Computed values

compound & space group & method & remark & mixing energy relative to ScRhCuSi2 and HfRhCuSi2 in the I-4m2 structure [meV/atom] \\
\hline
HfScRh2Cu2Si4 & C222 & r²SCAN-L & doubtful: it includes the strain energy of another functional's geometry & 3.533 \\